Computed values

DFT-HSE06 predicts that a C dangling bond (backed by three Si, a C adatom over a second-layer C) with added OH near the interface of SiO2 on the polar faces of 4H-SiC (0.4 Å into the amorphous SiO2 from interface 1, the Si face, (0001), of 4H-SiC against SiO2) (remark: one site in one model; a metastable level; a lower structure may be missing; the defect moves or rebonds away from this site; its depth differs with its charge; this method missed its lab check) has a +2/+1 CTL referenced to the 4H-SiC VBM of 0.94 eV and a +1/0 CTL referenced to the 4H-SiC VBM of 0.63 eV.